{"formula": "(101) surface of α-cristobalite SiO2 with a single-silanol density of 4.9 nm⁻²", "case": "etch step (*O)2SiCl2 + HF(g) → (*O)SiCl2F + *OH (HF breaking the Si-O back bond; once the site has reacted with 1 HCl), 1.63 nm² cell", "xc": "r2SCAN+rVV10", "Si-F distance at the transition state (a bond that the reaction forms) [Å]": 1.90, "O-H distance at the transition state (a bond that the reaction forms) [Å]": 1.14, "fluorine–hydrogen separation in the transition state for the bond that breaks [Å]": 1.22, "silicon–oxygen separation in the transition state for the bond that breaks [Å]": 1.77, "lower bound on the magnitude of the TS imaginary frequency [1/cm]": 557}
{"formula": "Si dangling bond (backed by two O and one Ge) near the interface of SiO2 on Ge(001)", "case": "1.1 Å into the amorphous SiO2 from interface 2, total charge 0, reaction: Si• + HF → Si-F + H", "xc": "HISS + transition-state theory with a kT/h prefactor", "remark": "one path at one site in one model; the released atom ends up bonded, not free; not checked against measurements", "common logarithm of the forward rate coefficient in s⁻¹, with zero-point correction, at 125 °C": 10.0, "common logarithm of the forward rate coefficient in s⁻¹, with zero-point correction, at 400 °C": 11.4}
{"formula": "Si(100)-(2×1), with one Cl on each dimer atom", "case": "etch step (*Si)2(*SiCl)Si• + XeF2(g) → (*Si)2(*SiCl)SiF + XeF(g) (the dangling bond taking F from XeF2), 1.18 nm² cell", "xc": "r2SCAN+rVV10", "remark": "not checked against measurements", "overall reaction energy (isolated reactants to isolated products) [eV]": -3.22, "reaction energy from separated reactants to adsorbed products [eV]": -3.40, "energy required to desorb the volatile reaction product [eV]": 0.18}
{"formula": "amorphous In-Ga-Zn oxide (In:Ga:Zn = 5:1:6)", "case": "Zn atom (bonded to 4 O; 2.48 Å from the defect) at interstitial H (charge -1; as a hydroxyl; nearest metals Zn at 2.4 Å, Zn at 2.5 Å, In at 2.5 Å, Zn at 2.5 Å and In at 2.9 Å)", "xc": "LAK on r2SCAN geometries", "remark": "such values missed their lab check; a learned potential made the glass; metals trap two of the electrons, and in HSE06 such forms are almost never as stable as charge +1; includes a lasting rearrangement of the glass", "C_Q(⁶⁷Zn) [MHz]": -17.0}
{"formula": "pre-reactive complex for the protonolysis reaction Zn(C2H5)2 + CH3OH → Zn(C2H5)(CH3O) + C2H6 in the gas phase", "case": "singlet", "xc": "ωB97X-D3(BJ)", "distance between the Zn and C atoms whose bond is broken in the reaction [Å]": 1.98, "MBO of the Zn–C bond that breaks in the reaction": 0.95, "distance between the H and O atoms whose bond is broken in the reaction [Å]": 0.96, "MBO of the H–O bond that breaks in the reaction": 0.95, "Zn–O separation for the bond created by the reaction [Å]": 2.35, "Zn-O MBO (bond formed on reaction)": 0.14}
{"formula": "Ru(0001) (clean surface)", "case": "reaction RuO4 → RuO3* + O* at a full inhibitor layer of (dimethylamino)trimethylsilane (bound by SiMe3(NMe2) → SiC5H14N* + ½ H2; 1.9 per nm²), less one molecule per cell,, 1.57 nm² cell", "xc": "rev-vdW-DF2//r2SCAN+rVV10", "remark": "not checked against measurements; its electronic state is in doubt", "final-state energy with products adsorbed, relative to reactants at infinite separation [eV]": -4.96}
{"formula": "Si3N4 (amorphous, surface NH2: 4.3 nm⁻², surface NH: 4.3 nm⁻²)", "case": "etch step (*N)2(*NH)Si(NH2) + HF(g) + HF(g) → (*N)(*NH)SiF(NH2) + *NH + HF(g) (HF breaking the Si-N back bond (to *N), with a second HF as the proton's relay), at the Si that starts bonded to N at 1.71, N at 1.71, N at 1.81 and N at 1.85 Å, whose 1.81 Å bond breaks, 1.16 nm² cell", "xc": "r2SCAN+rVV10", "remark": "its edge-sharing tetrahedra may be unusually reactive; one patch of a glass that a learned potential made; one site of one small amorphous model; the surface is metastable, as it has a lower form", "top of the slab's occupied states relative to vacuum at the end of the step, with any evolved gas removed [eV]": -4.66, "vacuum-referenced energy of the slab's lowest unoccupied state after reaction and desorption of any volatile product [eV]": -0.94, "Δμ⊥ per cell (outward positive, post-step minus pre-step surface, any gas product gone) [e Å]": -0.04}
{"formula": "the (122) twin boundary in MnP-type NiSi", "xc": "LAK + Landauer transport", "remark": "the same calculation in r2SCAN missed its lab check on pure metals' clean boundaries", "specific resistance [fΩ m²]": 1.57, "mean electron reflectance [%]": 47.7, "conductance per area from the Landauer formula [×10¹⁵ S/m²]": 0.3044}
{"formula": "the gas-phase dissociation GeClI → GeCl + I", "xc": "PBE0-D3(BJ)//ωB97X-D3(BJ)", "remark": "not checked against measurements", "0 K bond dissociation energy [eV]": 2.83}
{"formula": "bare TiN(111), ending in Ti", "xc": "r2SCAN ΔSCF on r2SCAN+rVV10 geometries", "remark": "its lab check passed, but had no case like this; its calibration, in a metal, may not carry over", "bulk Ti 2p3/2 binding energy (interior line, referenced to the Fermi level, calibrated to one measured line) [eV]": 454.73}
{"formula": "amorphous Ga-Zn oxide (Ga:Zn = 5:1)", "case": "O atom (bonded to 2 Ga and 1 Zn; 3.42 Å from the defect) at interstitial H (charge -1; as a hydroxyl; nearest metals Ga at 2.4 Å, Ga at 2.6 Å, Ga at 2.6 Å, Ga at 2.8 Å and Zn at 2.8 Å)", "xc": "HSE06 on r2SCAN geometries", "remark": "such values missed their lab check; a learned potential made the glass; it may ionize in a larger cell; metals trap two of the electrons, and in HSE06 such forms are almost never as stable as charge +1; includes a lasting rearrangement of the glass", "nuclear quadrupole coupling constant C_Q of ¹⁷O [MHz]": 5.24}
{"formula": "zinc blende AsB", "case": "arsenic vacancy, in its lowest form at each charge", "xc": "HSE06", "remark": "the same atoms are lower as another defect; not checked against measurements", "P_min (q = 0), lowest principal value of the elastic dipole tensor Pij (P > 0 for expansion) [eV]": -4.8, "middle principal value of the elastic dipole tensor Pij at q = 0 (positive = expands the crystal) [eV]": -3.6, "P1 in the 0 charge state (elastic dipole principal values ordered P1 ≥ P2 ≥ P3, positive for dilatation of the crystal) [eV]": 2.2}